Computed values

α-cristobalite SiO2(101) with 4.9 single silanols per nm², reaction Sn-O-H* + ZnEt2 → Sn-O-ZnEt* + C2H6 (next cycle's ligand exchange; following O-H* + SnCl4 → O-SnCl3* + HCl and then O-SnCl3* + H2O → O-SnCl2(OH)* + HCl and then O-SnCl2(OH)* + H2O → O-SnCl(OH)2* + HCl and then O-SnCl(OH)2* + H2O → O-Sn(OH)3* + HCl; the grafted Sn is bonded to one O and one OH of the surface), 1.63 nm² cell
functional: rev-vdW-DF2//r2SCAN+rVV10
remark: r2SCAN+rVV10 missed its lab check on barriers; the starting surface has a lower form
forward barrier from the adsorbed state: 0.64 eV
barrier height measured from the separated reactants: -0.02 eV
reverse activation barrier Ea,r with respect to the adsorbed products: 1.57 eV
overall kinetic barrier (largest E_later − E_earlier over all pairs of states, counting desorption): 0.64 eV